Computed values

Zr12In3Ga in P4/mmm, neutral In vacancy (site 1 of 2), 32-atom cell | HSE06 | density of states within about 0.4 eV of the Fermi level 0.766 states/eV per atom
Ti2Zr2MoC5 in R3m | HISS | density of states within about 0.4 eV of the Fermi level 0.162 states/eV per atom
Ti2AlC MAX phase in P63/mmc, Mo substituting for Ti, 1 in 16 | MS-B86bl | density of states within about 0.4 eV of the Fermi level 0.386 states/eV per atom
Nb3B4 in C2/m, monoclinic, substitutional indium on the niobium site (7-fold site), 1 in 15 | PBEsol | density of states within about 0.4 eV of the Fermi level 0.272 states/eV per atom